Calculated properties

r2SCAN+rVV10 gives CaLa2Cu2Al7 [C2/m] an electronic DOS in a window of about ±0.4 eV centered on the Fermi energy of 0.389 states/eV per atom. AM05 gives zinc replacing iron in tetragonal PdPtFe₂Si₂ [#99] (1 in 8) an electronic DOS in a window of about ±0.4 eV centered on the Fermi energy of 0.662 states/eV per atom, a spin polarization ratio near the Fermi energy of -65.36 %, a net spin magnetization integrated over the cell of 11.36 μ_B and a largest atomic spin magnetic moment of 2.255 μ_B. DFT-PBEsol gives Au substituting for Pd in potarite (PdHg) [P4/mmm] (10% Au) an electronic DOS in a window of about ±0.4 eV centered on the Fermi energy of 0.305 states/eV per atom. DFT-PBEsol gives tetragonal Al₃Ru₂ [#139] an electronic DOS in a window of about ±0.4 eV centered on the Fermi energy of 0.354 states/eV per atom.